DFT results

According to transition-state theory on rev-vdW-DF2//r2SCAN+rVV10, the reaction [C4H9O3P]H* + Hf(NMe2)4 → [C4H9O3P]Hf(NMe2)3* + HNMe2 (Hf(NMe2)4 = tetrakis(dimethylamido)hafnium) at a full inhibitor layer of butylphosphonic acid (bound by BuPO3H2 + OH* → PC4H10O3* + H2O; 4.7 per nm²) on amorphous Ta2O5 with 4.7 OH per nm² (1.27 nm² cell, gas at 10 Pa) (remark: not checked against measurements; an unconfirmed saddle; one patch of a glass that a learned potential made; the separated products may be too high; the slab has a lower form; with estimated vibrations) has a log10 of the net rate per site in s⁻¹, ignoring competing reactions (150 °C) of -13.6, a log10 of the net rate per site in s⁻¹, ignoring competing reactions (250 °C) of -11.8 and a log10 of the net rate per site in s⁻¹, ignoring competing reactions (350 °C) of -10.5.
At the transition-state theory on rev-vdW-DF2//r2SCAN+rVV10 level, the reaction HfCp2Cl2 → Hf(C5H5)2Cl* + Cl* (HfCp2Cl2 = dichlorobis(cyclopentadienyl)hafnium) at a full inhibitor layer of butanethiol (bound by BuSH → C4H9S* + ½ H2; 5.7 per nm²) on clean Ru(0001) (1.57 nm² supercell, gas pressure 10 Pa) (remark: not checked against measurements; a surface atom is drawn up, over an unknown barrier; from a constrained structure, not a true saddle; the final products' energy is unknown; the inhibitors move aside, over an unknown barrier; with estimated vibrations) shows a log10 of the net rate per site in s⁻¹, ignoring competing reactions (150 °C) of -67.3, a log10 of the net rate per site in s⁻¹, ignoring competing reactions (250 °C) of -54.9 and a log10 of the net rate per site in s⁻¹, ignoring competing reactions (350 °C) of -46.4.
At the transition-state theory on optB88-vdW//r2SCAN+rVV10 level, the reaction O-[C4H12NSi]* + HfCp2Me2 → O-Hf(C5H5)2Me* + [C4H12NSi]Me (HfCp2Me2 = bis(cyclopentadienyl)dimethylhafnium) at a full inhibitor layer of bis(dimethylamino)dimethylsilane (bound by SiMe2(NMe2)2 + H* → SiC4H12N* + C2H7N; 1.7 per nm²) on amorphous HfO2 film surface with an areal OH density of 6.7/nm² (1.19 nm² supercell, gas pressure 10 Pa) (remark: not checked against measurements; a higher saddle may lie on the way; from a constrained structure, not a true saddle; one patch of a glass that a learned potential made; with estimated vibrations) shows a log10 of the net rate per site in s⁻¹, ignoring competing reactions (150 °C) of -34.0, a log10 of the net rate per site in s⁻¹, ignoring competing reactions (250 °C) of -28.0 and a log10 of the net rate per site in s⁻¹, ignoring competing reactions (350 °C) of -23.9.
At the transition-state theory on rev-vdW-DF2//r2SCAN+rVV10 level, the reaction CHO2* → CHO* + O* at a full inhibitor layer of HCOOH (bound by HCOOH → CHO2* + ½ H2; 5.6 per nm²) on clean (100) surface of TiN (cell footprint 1.78 nm²) (remark: r2SCAN+rVV10 missed its lab check on layers' densities and losses; the product can fall back, so it assumes a further step that takes 1 s; the products may lie far above their lowest places; with estimated vibrations) shows a log10 of the net rate per site in s⁻¹, ignoring competing reactions (150 °C) of -26.9, a log10 of the net rate per site in s⁻¹, ignoring competing reactions (250 °C) of -21.8, a log10 of the net rate per site in s⁻¹, ignoring competing reactions (350 °C) of -18.4 and a log10 of the net rate per site in s⁻¹, ignoring competing reactions (450 °C) of -15.9.
At the transition-state theory on optB88-vdW//r2SCAN+rVV10 level, the reaction O-H* + CoCp2 → O-Co(C5H5)* + CpH (CoCp2 = bis(cyclopentadienyl)cobalt) at a full inhibitor layer of bis(dimethylamino)dimethylsilane (bound by SiMe2(NMe2)2 + H* → SiC4H12N* + C2H7N; 0.7 per nm²) on amorphous SiO2 with a methylated surface, used as a model of SiOCH, having 2.8 Si-CH3 and 1.4 OH per square nanometer (1.45 nm² supercell, gas pressure 10 Pa) (remark: not checked against measurements; from a constrained structure, not a true saddle; one patch of a glass that a learned potential made; the slab may have a lower form; with estimated vibrations) shows a log10 of the net rate per site in s⁻¹, ignoring competing reactions (150 °C) of -10.8, a log10 of the net rate per site in s⁻¹, ignoring competing reactions (250 °C) of -8.7 and a log10 of the net rate per site in s⁻¹, ignoring competing reactions (350 °C) of -7.3.
At the transition-state theory on HSE06-D3(BJ)//r2SCAN+rVV10 level, the reaction RuO4 → RuO4* (in which the surface's Si-N bond parts) at a full inhibitor layer of CF3COOH (bound by CF3COOH + NH2* → C2O2F3* + NH3; 3.4 per nm²), less one molecule per cell, on non-crystalline Si3N4 with 4.3 surface NH2 and 4.3 surface NH per square nanometer (1.16 nm² supercell, gas pressure 10 Pa) (remark: not checked against measurements; a lower path may exist; a structure isn't fully relaxed; from a constrained structure, not a true saddle; its edge-sharing tetrahedra may be unusually reactive; one patch of a glass that a learned potential made; the final products' energy is unknown; the slab has a lower form; with estimated vibrations) shows a log10 of the net rate per site in s⁻¹, ignoring competing reactions (150 °C) of -42.4, a log10 of the net rate per site in s⁻¹, ignoring competing reactions (250 °C) of -34.1 and a log10 of the net rate per site in s⁻¹, ignoring competing reactions (350 °C) of -28.5.
At the transition-state theory on r2SCAN+rVV10 level, the reaction MoF6 → MoF5* + F* at a full inhibitor layer of butylphosphonic acid (bound by BuPO3H2 + OH* → PC4H10O3* + H2O; 5.4 per nm²), less one molecule per cell, on amorphous Al2O3 with 7.2 OH per nm² (1.11 nm² cell, gas at 10 Pa) (remark: not checked against measurements; a higher saddle may lie on the way; an unconfirmed saddle; one patch of a glass that a learned potential made; the product can fall back, so it assumes a further step that takes 1 s; the reference layer relaxed to a lower form; the slab has a lower form; with estimated vibrations) shows a log10 of the net rate per site in s⁻¹, ignoring competing reactions (250 °C) of -2.6, a log10 of the net rate per site in s⁻¹, ignoring competing reactions (400 °C) of -3.6 and a log10 of the net rate per site in s⁻¹, ignoring competing reactions (550 °C) of -5.2.
According to transition-state theory on r2SCAN+rVV10, the reaction HfCp(OMe)3 → C8H13HfO3* + H* (by C-H scission; HfCp(OMe)3 = (cyclopentadienyl)trimethoxohafnium) at a full inhibitor layer of (dimethylamino)trimethylsilane (bound by SiMe3(NMe2) → SiC5H14N* + ½ H2; 2.0 per nm²), less one molecule per cell, on clean W(110) (1.48 nm² supercell, gas pressure 10 Pa) (remark: not checked against measurements; other bonds change too; with estimated vibrations) has a log10 of the net rate per site in s⁻¹, ignoring competing reactions (150 °C) of 4.0, a log10 of the net rate per site in s⁻¹, ignoring competing reactions (250 °C) of 4.1 and a log10 of the net rate per site in s⁻¹, ignoring competing reactions (350 °C) of 4.1.
At the transition-state theory on r2SCAN+rVV10 level, the reaction MoCl5 → MoCl4* + Cl* on bare Pt(111) (1.07 nm² cell, gas at 10 Pa) (remark: this method missed its lab check on sticking probabilities; includes a change of the surface's moments; its electronic state is in doubt; the product can fall back, so it assumes a further step that takes 1 s) shows a log10 of the net rate per site in s⁻¹, ignoring competing reactions (150 °C) of 2.0, a log10 of the net rate per site in s⁻¹, ignoring competing reactions (250 °C) of 1.7, a log10 of the net rate per site in s⁻¹, ignoring competing reactions (350 °C) of 1.5 and a log10 of the net rate per site in s⁻¹, ignoring competing reactions (450 °C) of 1.3.
According to transition-state theory on r2SCAN+rVV10, the reaction Ru(tmm)(CO)3 → Ru(tmm)(CO)2* + CO (Ru(tmm)(CO)3 = tricarbonyl(trimethylenemethane)ruthenium) at a full inhibitor layer of trimethoxy(propyl)silane (bound by Si(nPr)(OMe)3 + H* → SiC5H13O2* + CH4O; 2.0 per nm²) on amorphous WO3 with 4.1 OH/nm² (model of the native oxide on W) (1.46 nm² supercell, gas pressure 10 Pa) (remark: not checked against measurements; an unconfirmed saddle; one patch of a glass that a learned potential made; with estimated vibrations) has a log10 of the net rate per site in s⁻¹, ignoring competing reactions (150 °C) of -19.3, a log10 of the net rate per site in s⁻¹, ignoring competing reactions (250 °C) of -15.7 and a log10 of the net rate per site in s⁻¹, ignoring competing reactions (350 °C) of -13.3.
According to transition-state theory on rev-vdW-DF2//r2SCAN+rVV10, the reaction Hf(NO3)4 → HfN4O12* (with its ring open) at a full inhibitor layer of acetic acid (bound by AcOH → C2H3O2* + ½ H2; 6.7 per nm²), less one molecule per cell, on clean Cu(111) (1.48 nm² supercell, gas pressure 10 Pa) (remark: not checked against measurements; the inhibitors move aside, over an unknown barrier; the top may be a constrained point on the way into the layer; with estimated vibrations) has a log10 of the net rate per site in s⁻¹, ignoring competing reactions (150 °C) of -2.4, a log10 of the net rate per site in s⁻¹, ignoring competing reactions (250 °C) of -2.5 and a log10 of the net rate per site in s⁻¹, ignoring competing reactions (350 °C) of -4.2.
According to transition-state theory on optB88-vdW//r2SCAN+rVV10, the reaction MeSH → CH3S* + H* (MeSH = methanethiol) on clean Mo(110) (1.12 nm² supercell, gas pressure 10 Pa) (remark: r2SCAN+rVV10 missed its lab check on sticking probabilities; an upper limit; no saddle was found) has a log10 of the net rate per site in s⁻¹, ignoring competing reactions (150 °C) of 4.6, a log10 of the net rate per site in s⁻¹, ignoring competing reactions (250 °C) of 4.5, a log10 of the net rate per site in s⁻¹, ignoring competing reactions (350 °C) of 4.5 and a log10 of the net rate per site in s⁻¹, ignoring competing reactions (450 °C) of 4.5.